Simulation summary

chalcopyrite CuAlSe2 in I-42d by GGA-PBEsol → hole mass (harmonic mean over directions) 0.317 m_e
monoclinic PdCo3SiGe3 in Cm, monoclinic, -1.6% equibiaxial strain in (100) by HSE06 hybrid DFT → density of states within about 0.2 eV of the Fermi level 0.256 states/eV per atom, energy relative to the unstrained cell 4.904 meV/atom, mean in-plane stress, positive in tension -3.821 GPa